- ordered Mg₀.₅Zn₀.₂₅Hg₀.₂₅SiAs₂ (Pm, monoclinic): r2SCAN alloy formation enthalpy from the Ama2 parent compounds MgHgSi₂As₄ and MgZnSi₂As₄ 2.740 meV/atom